Crystal & Symmetry & Theory & Remark & Energy of mixing from Cs2PbCl6 and Cs2SnCl6 in the Fm-3m structure [meV/atom] \\
\hline
Cs4SnPbCl12 & P4/mmm & PBE+D3 & doubtful: it includes the strain energy of another functional's geometry & 0.008 \\